Calculated properties

Within r2SCAN+rVV10, a rearranged form of bare β-Ga2O3(010), after replacing 5.1 O per nm² by S (in-plane supercell area: 1.37 nm2) is found to have a change in vacuum level on surface modification, aligned to the potential in the slab interior of 0.14 eV.